First-principles data

When As on Si's site next to interstitial H in α-quartz SiO2 (space group P3221) (net spin 1 μB at charge -1 and 0 μB at charge -2, in a metastable form at charge -2) is calculated with HISS (remark: it has rearranged away from the named sites; one charge is never the lowest (negative U); the pair isn't bound at some charges; such values missed their lab check), the relaxation energy (charge -1, from the geometry of charge -2) is 1.27 eV, the Huang Rhys factor (charge -1, from the geometry of charge -2) is 52, the effective phonon energy (charge -1, along the -1/-2 configuration coordinate) is 19 meV, the relaxation energy (charge -2, from the geometry of charge -1) is 1.36 eV, the Huang Rhys factor (charge -2, from the geometry of charge -1) is 51 and the effective phonon energy (charge -2, along the -1/-2 configuration coordinate) is 21 meV. When the O-doped bcc Mo Σ75 (3 -4 0)/(2 -11 10) 52.2° asymmetric GB (lowest configuration found in the search, areal density 1.34 solute atoms/nm²) is calculated with DFT (PBEsol) (remark: not checked against measurements), the segregation energy from its most stable site in bulk Mo (negative if bound) (mean per solute atom) is -2.68 eV. When a polycrystalline CsCl-type NiAl wire with 1 nm of insulating liner (trench aspect ratio (depth:width) of 2, 295 K, walls fully diffuse, grain size = linewidth) is calculated with r2SCAN + a Boltzmann-Landauer line model (remark: not checked against measurements; some of the line model's inputs missed their lab checks; the grain boundaries' resistance may not be converged; the grain boundaries' resistance may depend on the cell), the resistance per length (8 nm wide trench) is 3000 Ω/μm, the resistance per length (10 nm wide trench) is 1440 Ω/μm, the resistance per length (15 nm wide trench) is 415 Ω/μm, the resistance per length (20 nm wide trench) is 183 Ω/μm, the resistance per length (50 nm wide trench) is 17.1 Ω/μm and the resistance per length (12 nm wide trench) is 811 Ω/μm. We ran ωB97M-V//ωB97X-D3(BJ) on the dissociative attachment of a free electron to C6F6 (gas phase, products C6F5⁻ and F) (parent molecule: hexafluorobenzene) (remark: not checked against measurements) and found that its thermochemical threshold energy at 0 K is 2.08 eV.